| formula | space group | functional | result |
|---|---|---|---|
| PtLi2Na2O4 | C2/m | r2SCAN | distance to the convex hull 64 meV atom⁻¹; cohesive energy (E_coh) 3.97 eV per atom; density 5.52 g cm⁻³; heat of formation with spin-orbit effects included -1.497 eV per atom |
| URb2S4 | I4/mmm | r²SCAN+rVV10 shifted to the HSE06 gap | n(E ⊥ c) at 589 nm 1.57; refractive index n in the crystallographic c direction at λ = 589 nm 3.01 |
| YSr5S6 | C2/m | r²SCAN+rVV10 | ρλ product along the least favorable axis 45.1 ×10⁻¹⁶ Ω m² |
| AgPd8Ca3 | R3m | r2SCAN | interband ε2 at 3 eV 9.5; interband ε2 at 5 eV 5.0 |